Task: estimate the GGA-PBE result for TaNbO$_{5}$ (space group P2$_{1}$/m).
Answer: distance from niobium to the closest atom in its first coordination shell 1.881 angstrom and largest Nb–ligand distance in the first coordination shell 2.304 angstrom